{"formula": "amorphous indium gallium oxide with an atomic In:Ga ratio of 1:5", "case": "Ga atom (bonded to 4 O; 3.67 Å from the defect) at an O vacancy (charge 0; the missing O was bonded to 1 In and 2 Ga; nearest metals In at 1.4 Å, Ga at 1.5 Å, Ga at 2.5 Å, In at 3.4 Å and Ga at 3.6 Å)", "xc": "r²SCAN", "remark": "not checked against measurements; a learned potential made the glass; with the core hole its sign may differ", "initial-state ΔBE(Ga 1s) vs. the Ga mean in the defect-free film [eV]": -0.35, "initial-state gallium 1s core-electron binding energy minus that of the same atom without the defect [eV]": 0.10}
{"formula": "amorphous gallium zinc oxide with an atomic Ga:Zn ratio of 2:1", "case": "Ga atom (with a share of the trapped electrons; neighbours O at 1.86, 1.88 and 2.03 Å; nearest metal Ga at 2.39 Å; 1.89 Å from the defect) at an O vacancy (charge 0; the missing O was bonded to 3 Ga; nearest metals Ga at 1.4 Å, Ga at 1.9 Å, Ga at 2.7 Å, Zn at 3.2 Å and Ga at 3.5 Å)", "xc": "r²SCAN", "remark": "not checked against measurements; a learned potential made the glass; with the core hole its sign may differ", "initial-state ΔBE(Ga 1s) vs. the Ga mean in the defect-free film [eV]": -0.23, "initial-state gallium 1s core-electron binding energy minus that of the same atom without the defect [eV]": -0.64}
{"formula": "amorphous gallium zinc oxide with an atomic Ga:Zn ratio of 1:1", "case": "Ga atom (bonded to 4 O; 3.66 Å from the defect) at an O vacancy holding one H (charge -1; as H on metal; the missing O was bonded to 2 Ga and 1 Zn; nearest metals Ga at 1.2 Å, Ga at 1.8 Å, Zn at 2.1 Å, Ga at 3.4 Å and Ga at 3.7 Å)", "xc": "r²SCAN", "remark": "not checked against measurements; a learned potential made the glass; metals trap two of the electrons; without the cell's charged background, about 0.2 eV higher per unit of positive charge; with the core hole its sign may differ", "initial-state ΔBE(Ga 1s) vs. the Ga mean in the defect-free film [eV]": -0.04, "initial-state gallium 1s core-electron binding energy minus that of the same atom without the defect [eV]": 0.09}
{"formula": "amorphous In-Ga-Zn-O (In:Ga:Zn = 1:3:6)", "case": "Ga atom (bonded to 4 O; 3.89 Å from the defect) at interstitial H (charge -1; as H on metal; nearest metals Zn at 1.6 Å, Zn at 1.7 Å, Zn at 2.8 Å, Zn at 2.8 Å and Ga at 2.9 Å)", "xc": "r²SCAN", "remark": "not checked against measurements; a learned potential made the glass; usually not the lowest form at this charge; includes a lasting rearrangement of the glass; without the cell's charged background, about 0.2 eV higher per unit of positive charge; with the core hole its sign may differ", "initial-state ΔBE(Ga 1s) vs. the Ga mean in the defect-free film [eV]": -0.05, "initial-state gallium 1s core-electron binding energy minus that of the same atom without the defect [eV]": -0.01}
{"formula": "amorphous indium gallium oxide with an atomic In:Ga ratio of 2:1", "case": "Ga atom (neighbours O at 1.86, 1.91, 1.91 and 2.00 Å; H at 1.77 Å; nearest metal In at 3.01 Å; 1.77 Å from the defect) at an O vacancy holding two H (charge 0; as two H on metals; the missing O was bonded to 1 In and 2 Ga; nearest metals Ga at 2.0 Å, Ga at 2.1 Å, In at 2.4 Å, In at 2.9 Å and Ga at 3.6 Å)", "xc": "r²SCAN", "remark": "not checked against measurements; a learned potential made the glass; with the core hole its sign may differ", "initial-state ΔBE(Ga 1s) vs. the Ga mean in the defect-free film [eV]": 0.22, "initial-state gallium 1s core-electron binding energy minus that of the same atom without the defect [eV]": 0.23}
{"formula": "amorphous In-Ga-Zn-O (In:Ga:Zn = 2:3:1)", "case": "Ga atom (bonded to 5 O; 3.35 Å from the defect) at interstitial H (charge +1; as a hydroxyl; nearest metals Zn at 2.5 Å, In at 2.7 Å, Zn at 2.7 Å, In at 2.8 Å and Ga at 3.1 Å)", "xc": "r²SCAN", "remark": "not checked against measurements; a learned potential made the glass; includes a lasting rearrangement of the glass; without the cell's charged background, about 0.2 eV higher per unit of positive charge; with the core hole its sign may differ", "initial-state ΔBE(Ga 1s) vs. the Ga mean in the defect-free film [eV]": 0.14, "initial-state gallium 1s core-electron binding energy minus that of the same atom without the defect [eV]": 0.02}
{"formula": "amorphous In-Ga-Zn-O (In:Ga:Zn = 1:2:1)", "case": "Ga atom (neighbours O at 1.80, 1.85 and 1.86 Å; H at 1.58 Å; nearest metal Zn at 2.98 Å; 1.58 Å from the defect) at an O vacancy with one H 2.4 Å away (charge -1; as H on metal; the missing O was bonded to 3 Ga; the metals nearest to the vacant site are Ga at 1.4 Å, Zn at 2.0 Å, Ga at 2.3 Å, Zn at 3.0 Å and Ga at 3.2 Å)", "xc": "r²SCAN", "remark": "not checked against measurements; a learned potential made the glass; metals trap two of the electrons, and in HSE06 such forms are almost never as stable as charge +1; without the cell's charged background, about 0.2 eV higher per unit of positive charge; with the core hole its sign may differ", "initial-state ΔBE(Ga 1s) vs. the Ga mean in the defect-free film [eV]": -0.01, "initial-state gallium 1s core-electron binding energy minus that of the same atom without the defect [eV]": -0.08}
{"formula": "amorphous indium gallium oxide with an atomic In:Ga ratio of 1:2", "case": "Ga atom (with a share of the trapped electrons; neighbours O at 1.78, 1.93 and 1.94 Å; nearest metal Ga at 2.39 Å; 2.5 Å from the defect) at an O vacancy holding one H (charge -1; as H on metal; the missing O was bonded to 3 Ga; nearest metals Ga at 1.9 Å, Ga at 2.2 Å, Ga at 2.5 Å, Ga at 2.5 Å and Ga at 2.9 Å)", "xc": "r²SCAN", "remark": "not checked against measurements; a learned potential made the glass; metals trap two of the electrons, and in HSE06 such forms are almost never as stable as charge +1; includes a lasting rearrangement of the glass; without the cell's charged background, about 0.2 eV higher per unit of positive charge; with the core hole its sign may differ", "initial-state ΔBE(Ga 1s) vs. the Ga mean in the defect-free film [eV]": -0.46, "initial-state gallium 1s core-electron binding energy minus that of the same atom without the defect [eV]": -0.26}
{"formula": "Ga2O3 (amorphous)", "case": "Ga atom (bonded to 5 O; 2.48 Å from the defect) at interstitial H (charge -1; as a hydroxyl; nearest metals Ga at 2.5 Å, Ga at 2.5 Å, Ga at 2.7 Å, Ga at 2.9 Å and Ga at 3.1 Å)", "xc": "r²SCAN", "remark": "not checked against measurements; a learned potential made the glass; metals trap two of the electrons; without the cell's charged background, about 0.2 eV higher per unit of positive charge; with the core hole its sign may differ", "initial-state ΔBE(Ga 1s) vs. the Ga mean in the defect-free film [eV]": 0.04, "initial-state gallium 1s core-electron binding energy minus that of the same atom without the defect [eV]": 0.39}
{"formula": "amorphous In-Ga-Zn-O (In:Ga:Zn = 10:1:1)", "case": "Ga atom (with a share of the trapped electrons; neighbours O at 1.89, 1.89 and 1.94 Å; nearest metal In at 2.81 Å; 1.58 Å from the defect) at an O vacancy with one H 2.5 Å away (charge -1; as H on metal; the missing O was bonded to 3 In and 1 Ga; the metals nearest to the vacant site are Ga at 1.6 Å, In at 2.1 Å, In at 2.2 Å, In at 2.4 Å and In at 3.6 Å)", "xc": "r²SCAN", "remark": "not checked against measurements; a learned potential made the glass; the structure isn't a minimum in HSE06; metals trap two of the electrons, and in HSE06 such forms are almost never as stable as charge +1; without the cell's charged background, about 0.2 eV higher per unit of positive charge; with the core hole its sign may differ", "initial-state ΔBE(Ga 1s) vs. the Ga mean in the defect-free film [eV]": 0.18, "initial-state gallium 1s core-electron binding energy minus that of the same atom without the defect [eV]": 0.15}
{"formula": "amorphous In-Ga-Zn-O (In:Ga:Zn = 1:4:1)", "case": "Ga atom (bonded to 4 O; 2.77 Å from the defect) at an O vacancy with one H 2.0 Å away (charge -1; as H on metal; the missing O was bonded to 1 In and 2 Ga; the metals nearest to the vacant site are Ga at 1.5 Å, In at 1.6 Å, Ga at 2.3 Å, Ga at 3.3 Å and Zn at 3.6 Å)", "xc": "r²SCAN", "remark": "not checked against measurements; a learned potential made the glass; metals trap two of the electrons, and in HSE06 such forms are almost never as stable as charge +1; without the cell's charged background, about 0.2 eV higher per unit of positive charge; with the core hole its sign may differ", "initial-state ΔBE(Ga 1s) vs. the Ga mean in the defect-free film [eV]": 0.23, "initial-state gallium 1s core-electron binding energy minus that of the same atom without the defect [eV]": -0.02}
{"formula": "amorphous In-Ga-Zn-O (In:Ga:Zn = 5:1:6)", "case": "Ga atom (bonded to 4 O; 2.79 Å from the defect) at interstitial H (charge -1; as a hydroxyl; nearest metals Zn at 2.6 Å, In at 2.7 Å, Ga at 2.8 Å, Zn at 2.8 Å and In at 2.8 Å)", "xc": "r²SCAN", "remark": "not checked against measurements; a learned potential made the glass; it may ionize in a larger cell; metals trap two of the electrons, and in HSE06 such forms are almost never as stable as charge +1; without the cell's charged background, about 0.2 eV higher per unit of positive charge; with the core hole its sign may differ", "initial-state ΔBE(Ga 1s) vs. the Ga mean in the defect-free film [eV]": -0.09, "initial-state gallium 1s core-electron binding energy minus that of the same atom without the defect [eV]": 0.00}